{"formula": "InGaS2Te", "sg": "Cc", "xc": "DFT-PBEsol", "bulk modulus K [GPa]": 22}